Computed values

A Zn atom (bonded to 3 O and 1 H; to 4 O without the defect; 1.76 Å from the defect) at an O vacancy holding one H (charge -1; as H on metal; the missing O was bonded to 1 In, 1 Ga and 2 Zn; nearest metals Ga at 1.9 Å, Zn at 2.1 Å, In at 2.3 Å, Ga at 2.4 Å and Zn at 2.5 Å) in InGaZnO<sub>4</sub> quenched into the amorphous state at 270 K ps⁻¹ was studied in r2SCAN (remark: not checked against measurements; a learned potential made the glass; metals trap two of the electrons, and in HSE06 such forms are almost never as stable as charge +1; without the cell's charged background, about 0.2 eV higher per unit of positive charge; with the core hole its sign may differ), where its ΔE<sub>B</sub>(Zn 1s, initial state) with respect to the pristine-film Zn average equals 0.66 eV and its defect-induced initial-state shift in the Zn 1s binding energy of the same atom equals 0.76 eV.